First-principles data

Q: What does LAK give for the point defect Se_P (site 2 of 2) in PTi2 (space group P31m) (1 of 9 replaced) (remark: doubtful: it includes the strain energy of another functional's geometry)?
A: The substitution energy is 1.24 eV.

Q: What does MACE-MPA-0 (machine-learned potential) give for the point defect Mn_Ni in Co3NiSi4 (space group R3) (1 of 4 replaced)?
A: The substitution energy is 0.07 eV.

Q: What does DFT (r2SCAN) give for the point defect Ta_Hf in GeHf2SiTe2 (space group P-4m2) (1 of 8 replaced) (remark: doubtful: it includes the strain energy of another functional's geometry)?
A: The substitution energy is 1.05 eV.

Task: estimate the WC result for the point defect Zn_Ga in As2GaIn (space group P3m1) (1-in-9 doping, with -1.5% equibiaxial strain parallel to (0001)) (remark: doubtful: it includes the strain energy of another functional's geometry).
Answer: substitution energy 0.60 eV

Q: What does SevenNet-l3i5 (machine-learned potential) give for the point defect As_P in CsMn2P2 (space group I4/mmm) (1 of 10 replaced)?
A: The substitution energy is 0.39 eV.

Task: estimate the DFT-PBE result for the point defect C_P in Al4AsP2Sb (space group P-42m) (1 of 8 replaced).
Answer: substitution energy 2.33 eV

Q: What does PET-OMat-S (machine-learned potential) give for the point defect Zn_Hg (site 4 of 4) in CdHg4Se4Te (space group Imm2) (1 of 12 replaced)?
A: The substitution energy is -0.92 eV.

Task: estimate the DFT (r2SCAN) result for the point defect As_Te (site 4 of 5) in Cd5SeTe5Zn (space group P3m1) (1 of 15 replaced).
Answer: substitution energy 1.53 eV

Q: What does DFT-PBEsol give for the point defect Y_Zr in rutile-type O2Zr (1 of 8 replaced)?
A: The substitution energy is 2.40 eV.

Q: What does DFT-PBE give for the point defect In_Ge (site 2 of 4) in GeN4Si2 (space group P1) (1 of 4 replaced) (remark: doubtful)?
A: The substitution energy is 3.26 eV.

Task: estimate the r²SCAN+rVV10 result for the point defect As_Se (site 1 of 4) in Mo4S3Se4Te (space group Cm) (1 of 8 replaced) (remark: doubtful: it includes the strain energy of another functional's geometry).
Answer: substitution energy 1.60 eV

Q: What does DFT-PBEsol give for the point defect Sn_Sb in GaSb (1 of 16 replaced) (remark: doubtful)?
A: The substitution energy is 0.42 eV.

Q: What does DFT-PBE give for the point defect In_Al in Al2AsSb (space group P-4m2) (1 of 16 replaced)?
A: The substitution energy is 0.34 eV.

Q: What does MACE-MPA-0 (machine-learned potential) give for the point defect Cl_S in Pt3S2Se8Zr2 (space group P-3m1) (1 of 6 replaced) (remark: doubtful: it includes the strain energy of another functional's geometry)?
A: The substitution energy is -0.40 eV.

Task: estimate the DFT-PBE result for the point defect Al_Zn in Hg3SSe3Te2Zn3 (space group P31m) (1 of 9 replaced).
Answer: substitution energy 0.27 eV

Task: estimate the r²SCAN+rVV10 result for the point defect Bi_Zr in PtS4Zr (space group P3m1) (1 of 4 replaced) (remark: doubtful: it includes the strain energy of another functional's geometry).
Answer: substitution energy 5.64 eV

Q: What does MACE-MPA-0 (machine-learned potential) give for C substituting for N in WC-type NbN (space group P-6m2) (under +1.5% of biaxial strain in the (0001) plane, 1 in 18)?
A: The substitution energy is 2.10 eV.

Q: What does PET-OMAD-S (machine-learned potential) give for the point defect Zn_Mg (next to 6 Cd and 6 Mg) in CdMg2 (space group Cmcm) (1 of 24 replaced)?
A: The substitution energy is 0.31 eV.

Q: What does MACE-MPA-0 (machine-learned potential) give for the point defect N_C (site 2 of 3) in moissanite-6H (CSi) (1 of 24 replaced)?
A: The substitution energy is -0.95 eV.

Task: estimate the DFT (r2SCAN) result for the point defect Ba_Cs in AgCsF3 (space group I4/mcm) (1 of 6 replaced).
Answer: substitution energy -4.22 eV

Q: What does DFT (LDA) give for the point defect As_S (site 5 of 8) in MoS8Ti2W (space group P3m1) (1 of 24 replaced) (remark: doubtful: it includes the strain energy of another functional's geometry)?
A: The substitution energy is 2.39 eV.

Task: estimate the MACE-MPA-0 (machine-learned potential) result for the point defect P_Si (site 1 of 4) in C3Si2Sn (space group Cm) (1 of 8 replaced).
Answer: substitution energy 1.43 eV

Task: estimate the MACE-MPA-0 (machine-learned potential) result for Cd substituting for Li in LiF (space group Fm-3m) (1 in 16).
Answer: substitution energy 4.12 eV

Q: What does r²SCAN+D3(BJ)-ATM give for the point defect F_O (next to 2 Zn) in O4Sn3Zn (space group Pmm2) (1 of 16 replaced) (remark: doubtful: it includes the strain energy of another functional's geometry)?
A: The substitution energy is -0.10 eV.

Task: estimate the rVV10 result for the point defect Sr_La in rhombohedral AlLaO3 (space group R-3c) (1 of 8 replaced) (remark: doubtful: it includes the strain energy of another functional's geometry).
Answer: substitution energy 3.19 eV

Q: What does DFT (LDA) give for Al substituting for C in C (space group Ia-3) (1 in 32) (remark: doubtful: it includes the strain energy of another functional's geometry)?
A: The substitution energy is 5.30 eV.

Task: estimate the PET-OMat-S+D3(BJ) (machine-learned potential) result for the point defect Bi_Sn in chalcopyrite-type P2SnZn (1 of 8 replaced).
Answer: substitution energy 1.50 eV

Q: What does DFT-PBEsol give for Ge substituting for Al in Ti4AlC2Sb (space group P-6m2) (1 in 4)?
A: The substitution energy is -0.62 eV.

Q: What does PET-OMat-S (machine-learned potential) give for the point defect Br_Se (site 3 of 3) in SSeTi (space group P3m1) (1 of 12 replaced) (remark: doubtful: it includes the strain energy of another functional's geometry)?
A: The substitution energy is -0.57 eV.

Q: What does DFT-PBE give for Se substituting for S in ZnS (space group P3m1) (1 in 18)?
A: The substitution energy is 0.27 eV.

Task: estimate the PBEsol+D3(BJ) result for Hg substituting for Ga (site 3 of 5) in Ga5AlP4As2 (space group P3m1) (1 in 15) (remark: doubtful: it includes the strain energy of another functional's geometry).
Answer: substitution energy 1.30 eV

Q: What does PBE+D3(BJ) give for S substituting for Se (next to 2 Mo and 1 W) in WMoSe4 (space group Pmma) (1 in 16)?
A: The substitution energy is -0.52 eV.